silicon-I, substitutional Zn atom (Zn_Si), charge 0, spin 1, about C3v symmetry, nucleus: Si with 4 Si at 2.33 to 2.36 Å, 3.95 Å from the atom with the most spin, mean of 3 alike by DD-PBE0 on HSE06 geometries (remark: the ground state is unsure; sensitive to the k-mesh; the isotropic part lacks core polarization) → isotropic ²⁹Si hyperfine coupling a 2.47 MHz, axial ²⁹Si hyperfine coupling b (A∥ = a + 2b) -0.73 MHz
zinc-blende SiGe, H interstitial defect neighboring the Si vacancy (H_i–V_Si), an ordered alloy, charge -1, spin 1, about C3v symmetry, nucleus: Si with 4 Ge at 2.40 Å, 2.4 Å from the atom with the most spin, mean of 3 alike by r2SCAN on HSE06 geometries (remark: the isotropic part lacks core polarization) → isotropic ²⁹Si hyperfine coupling a -1.78 MHz, axial ²⁹Si hyperfine coupling b (A∥ = a + 2b) -0.94 MHz
alpha-quartz silica, Ga at the Si position neighboring C at the O position (Ga_Si–C_O), charge 0, spin 1/2, about C1 symmetry, nucleus: Si with 4 O at 1.61 to 1.64 Å, 2.91 Å from the atom with the most spin by PBEsol on HSE06 geometries (remark: the isotropic part lacks core polarization) → isotropic ²⁹Si hyperfine coupling a -18.5 MHz, axial ²⁹Si hyperfine coupling b (A∥ = a + 2b) -2.56 MHz
beta-silicon nitride (P63/m), As at the N position (As_N), charge -3, spin 1/2, on the N site with 3 Si at a mean 1.74 Å, about C1 symmetry, nucleus: Si with 3 N at 1.78 to 1.84 Å and 1 As at 2.33 Å, 2.33 Å from the atom with the most spin by PBEsol on HSE06 geometries (remark: this charge is never the stable one; the isotropic part lacks core polarization) → isotropic ²⁹Si hyperfine coupling a -252 MHz, axial ²⁹Si hyperfine coupling b (A∥ = a + 2b) -14.7 MHz
sinoite (disilicon dinitride oxide), antisite N on the O sublattice (N_O), charge 0, spin 1/2, about Cs symmetry, nucleus: Si with 1 O at 1.62 Å and 3 N at 1.72 to 1.73 Å, 3.14 Å from the atom with the most spin, mean of 2 alike by r2SCAN on HSE06 geometries (remark: the isotropic part lacks core polarization) → isotropic ²⁹Si hyperfine coupling a 1.75 MHz, axial ²⁹Si hyperfine coupling b (A∥ = a + 2b) -0.40 MHz
4H-silicon carbide, Cr at the Si position (Cr_Si), 4H polytype, charge 0, spin 1, on the quasi-cubic site of Si, about C3v symmetry, nucleus: Si with 4 C at 1.88 to 1.89 Å, 5.07 Å from the atom with the most spin by PBEsol on HSE06 geometries (remark: the isotropic part lacks core polarization) → isotropic ²⁹Si hyperfine coupling a 0.86 MHz, axial ²⁹Si hyperfine coupling b (A∥ = a + 2b) -0.07 MHz
InGaZnO4 (P2/m), Si on Ga's site next to Zn on Ga's site, Ga and Zn ordered in rows, charge +1, spin 1/2, about C1 symmetry, nucleus: Si with 4 O at 1.64 to 1.68 Å, part of the defect, 5.18 Å from the atom with the most spin by HSE06 (remark: the isotropic part lacks core polarization) → isotropic ²⁹Si hyperfine coupling a 0.08 MHz, axial ²⁹Si hyperfine coupling b (A∥ = a + 2b) -0.09 MHz
m-hafnia, Si at the Hf position neighboring C at the O position (Si_Hf–C_O), charge +1, spin 1/2, on the O site with 4 Hf at a mean 2.20 Å, about C1 symmetry, nucleus: Si with 3 O at 1.64 to 1.67 Å and 1 C at 1.85 Å, part of the defect, 1.85 Å from the atom with the most spin by PBEsol on HSE06 geometries (remark: this charge is never the stable one; the isotropic part lacks core polarization) → isotropic ²⁹Si hyperfine coupling a 34.8 MHz, axial ²⁹Si hyperfine coupling b (A∥ = a + 2b) -3.39 MHz